DFT results

Compound & Space group & measured & Method & Result \\
\hline
perovskite GdTiO3 & - & saturation moment per atom = 1.16 μB (at high field, magnetization) & r2SCAN+rVV10 & magnetic moment per atom 1.20 μ_B/atom \\
Y2Zn17 & R-3m, No. 166 & - & DFT-r2SCAN & minimum anti-site pair energy 2.33 eV \\